Simulation summary

| Compound | Symmetry | System | Functional | Remark | Result |
|---|---|---|---|---|---|
| ordered CaSnAs₀.₅P₀.₅(110) surface | No. 99 | 11.8 Å slab | WC | - | near-Fermi-level density of states (DOS, window half-width ≈ 0.2 eV) 0.276 states/eV per atom |
| Zn2Y3InGe2N8 | C2 | - | TPSSh | - | threshold energy for strong absorption (10 per micrometer) 3.343 eV; R at 589 nm 20.66 %; 589 nm refractive index 2.667; k at 589 nm 0.003; 193 nm refractive index 2.175; k at 193 nm 1.612 |
| ordered HgSe₀.₅Te₀.₅ | No. 122 | antimony-on-tellurium substitution, 1-in-8 replacement | TM | doubtful: it includes the strain energy of another functional's geometry | substitution energy E_sub 1.0 eV |
| Co₂Fe₉Mn | No. 123 | - | PBEsol+DMFT | - | long-time d-shell moment in the paramagnet (maximum over sites) 1.972 μB; largest equal-time local magnetic moment of any d shell 2.593 μB |
| Ti₃GeN₂ | No. 194 | carbon-on-nitrogen substitution, 1-in-16 replacement | PBEsol | - | substitution energy E_sub 1.7 eV |
| Ga₂ZnV | - | film with its surfaces parallel to the (100) planes, ca. 9 Å thick, outermost vanadium exchanged for molybdenum | PBEsol | - | work function Φ 4.5 eV |
| AlInZnO₄ | No. 63 | - | evGW0@PBEsol | - | theoretical largest energy gap near the Fermi level 3.551 eV; theoretical energy gap between occupied and unoccupied states 3.551 eV |
| AlCu₂Co | No. 160 | - | PET-OMat-S (machine-learned potential) | - | bulk modulus B 135 GPa |